With HSE06, we obtain for Ba2GaSi3 [Pmm2] a D(E) averaged from about 0.2 eV below to about 0.2 eV above E$_{F}$ of 0.366 states/eV per atom.
Calculations on Cu$_{2}$As [Fm$\bar{3}$m] with WC yield a D(E) averaged from about 0.2 eV below to about 0.2 eV above E$_{F}$ of 0.392 states/eV per atom and a mean magnitude of the group velocity on the Fermi surface of 7.968 10⁵ m/s.
With PBEsol, we obtain for YAuP$_{2}$ [I$\bar{4}$m2] a D(E) averaged from about 0.2 eV below to about 0.2 eV above E$_{F}$ of 0.359 states/eV per atom, a mean magnitude of the group velocity on the Fermi surface of 4.522 10⁵ m/s, an intraband plasma frequency ω$_{p}$ (isotropic average) of 3.255 eV, an in-plane Drude plasma frequency of 3.380 eV, a c-axis Drude plasma frequency of 2.989 eV and an orientationally averaged ρλ figure of merit of 28.41 10⁻¹⁶ Ω m².
With HSE06, we obtain for TaMo$_{2}$Pt [Ama2] a D(E) averaged from about 0.2 eV below to about 0.2 eV above E$_{F}$ of 0.672 states/eV per atom.
Calculations on ZrNbV4 [F-43m] with optPBE-vdW yield a D(E) averaged from about 0.2 eV below to about 0.2 eV above E$_{F}$ of 1.798 states/eV per atom.
With PBEsol, we obtain for BaCaSb [P4/nmm] (remark: doubtful: the average over energy may be far from the value at the Fermi level itself, and can even change the other way) a D(E) averaged from about 0.2 eV below to about 0.2 eV above E$_{F}$ of 1.603 states/eV per atom.
With PBEsol, we obtain for LaScNi$_{2}$Sn$_{2}$ [P$\bar{3}$m1] a D(E) averaged from about 0.2 eV below to about 0.2 eV above E$_{F}$ of 0.490 states/eV per atom.
Calculations on NbRh$_{2}$Cu [P4/mmm] (fixed ZrRh$_{2}$Cu cell) with LDA yield a D(E) averaged from about 0.2 eV below to about 0.2 eV above E$_{F}$ of 0.278 states/eV per atom and a mean magnitude of the group velocity on the Fermi surface of 4.733 10⁵ m/s.
Calculations on Ta$_{4}$Mo [R$\bar{3}$m] with LDA yield a D(E) averaged from about 0.2 eV below to about 0.2 eV above E$_{F}$ of 1.069 states/eV per atom.
With HSEsol+SOC, we obtain for LaOsSi$_{3}$ [I4mm] a D(E) averaged from about 0.2 eV below to about 0.2 eV above E$_{F}$ of 0.309 states/eV per atom.
With LDA, we obtain for NbPd$_{2}$ [Immm] (at p = 6 GPa) a D(E) averaged from about 0.2 eV below to about 0.2 eV above E$_{F}$ of 0.571 states/eV per atom and a mean magnitude of the group velocity on the Fermi surface of 5.947 10⁵ m/s.
With mBEEF, we obtain for TaNbCu₃Al₃ intermetallic [#99] (biaxial ε_∥ = +1.5%, (001) plane) a D(E) averaged from about 0.2 eV below to about 0.2 eV above E$_{F}$ of 0.518 states/eV per atom.
With r2SCAN+D3(BJ)-ATM, we obtain for TiRhPdCu [Pmmm] a D(E) averaged from about 0.2 eV below to about 0.2 eV above E$_{F}$ of 0.228 states/eV per atom and a mean magnitude of the group velocity on the Fermi surface of 3.644 10⁵ m/s.
With LDA, we obtain for BaPt$_{3}$ [R$\bar{3}$m] (remark: doubtful) a D(E) averaged from about 0.2 eV below to about 0.2 eV above E$_{F}$ of 0.563 states/eV per atom and a mean magnitude of the group velocity on the Fermi surface of 5.604 10⁵ m/s.
Calculations on Hg$_{5}$Cu [P4/mmm] with r2SCAN+D4+SOC yield a D(E) averaged from about 0.2 eV below to about 0.2 eV above E$_{F}$ of 0.318 states/eV per atom.
With BLYP, we obtain for RuPb$_{4}$P$_{4}$ [P1] a D(E) averaged from about 0.2 eV below to about 0.2 eV above E$_{F}$ of 0.461 states/eV per atom.